single Ge adatom on bare CoSi2(111), ending in a Si-Co-Si trilayer by r2SCAN+rVV10 -> nearest-neighbor Co distance at the saddle point of the minimum-barrier hop 2.36 Å, zTS − z_top(clean) for the lowest-barrier hop 1.64 Å, net atomic charge from Bader analysis at the saddle of the easiest hop 0.26 e, abs(μ_spin) on the adatom (Hirshfeld, easiest-hop saddle) 0.00 μ_B